First-principles data

O6 Pb2 Sn1 Zr1 [Pmm2] (+3.6% (010) biaxial strain) was studied in PBEsol, where its longest center-to-vertex distance in the Zr coordination polyhedron equals 2.377 Å and its lattice strain perpendicular to the (010) planes equals -2.192 %.
ordered W0.5Mo0.5Se2 [P-6m2] (-1.2% (0001) biaxial strain) was studied in PBE+D3(BJ) (remark: without LO-TO splitting), where its ω_max(Γ) equals 352 cm-1.
CTi3O8 [P3m1] was studied in RPBE (remark: doubtful: it includes the strain energy of another functional's geometry), where its E_form equals -2.32 eV/atom.
LiAlO2 [P41212] was studied in PBEsol, where its bulk modulus B0 equals 96 GPa.